First-principles data

Calculations on AlTi4N3 [P63/mmc] (face: (0 0 1)) with r2SCAN meta-GGA yield a surface energy of the most stable (001) termination of 1.98 J m⁻² and a work function of the most stable (001) termination of 4.04 eV.